r2SCAN meta-GGA gives In2PtBa (space group Cmcm) (relaxed using the r2SCAN functional, a the shortest axis and b the longest) a Sharvin conductance per unit area through the (111) plane of 0.340 ×10¹⁵ S/m². r²SCAN with spin–orbit coupling predicts that B2 AuCd (space group Pm-3m) (remark: not checked against measurements; the lattice has imaginary phonons at 295 K in one or more functionals) has a Sharvin conductance per unit area through the (001) plane of 0.804 ×10¹⁵ S/m², a Sharvin conductance per unit area through the (110) plane of 0.786 ×10¹⁵ S/m², a Sharvin conductance per unit area through the (111) plane of 0.817 ×10¹⁵ S/m² and an average Sharvin conductance per unit area over all plane orientations of 0.798 ×10¹⁵ S/m².